Calculated properties

Compound & Space group & System & Theory & Result \\
\hline
orthorhombic PdRbCsSe$_2$ & Imm2, no. 44 & - & TASK & computed lowest direct band-gap energy E$_{dir}$ 1.768 eV \\
Ga4Se3S & Pmc21 & sheet, 1 layer & r2SCAN+D3(BJ) & energy of cleavage 0.26 J/m2 \\
orthorhombic Au$_2$RbCs & Amm2, no. 38 & (110) surface, 12.1 Å thin film & HSEsol+SOC & VBM depth below vacuum 3.01 eV \\
tetragonal Ag$_2$MgGeS$_4$ & I$\bar{4}$, no. 82 & (100) surface, 5.6 Å thin film & DFT-PBEsol & VBM depth below vacuum 5.67 eV \\